Calculated properties

According to PBEsol on HSE06 geometries, a zinc–germanium defect pair (Zn(In)–Ge(In)) in bixbyite indium(III) oxide (charge +1, spin 1/2, on the In site with 6 O at a mean 2.18 Å and the In site with 6 O at a mean 2.19 Å, about C1 symmetry, nucleus: In with 6 O at 2.14 to 2.26 Å, 4.71 Å from the atom with the most spin) (remark: a lower, rearranged state exists) has a NQCC of ¹¹⁵In of 96.4 MHz and an atomic spin population (Voronoi partitioning) of 0.001 electrons.